orthorhombic Ti3TaO7 (titanium tantalum oxide) (C2221)
functional: SevenNet-l3i5 (machine-learned potential)
formation energy from the elements: -2.69 eV per atom

cubic RhCoP (rhodium cobalt phosphide) (F-43m)
functional: HSE
remark: without LO-TO splitting
ω_max(Γ): 373 cm-1

rhombohedral Sn3Si4C3 (R3m), biaxially strained by +3% in the (0001) plane
functional: r²SCAN
cell parameter a: 3.763 Å
lattice parameter c: 45.99 Å
crystallographic density Dx: 4.456 g cm⁻³
average nearest-neighbor distance: 2.084 Å
distance from tin to the closest atom in its first coordination shell: 2.288 Å
distance from tin to the furthest atom in its first coordination sphere: 2.818 Å

orthorhombic YTiB4 (yttrium titanium boride) (Immm)
functional: PBEsol+DMFT
maximum dynamically screened moment of a d shell in the paramagnetic state: 0.097 Bohr magnetons
max. instantaneous d moment: 1.542 Bohr magnetons
effective mass enhancement: 1.081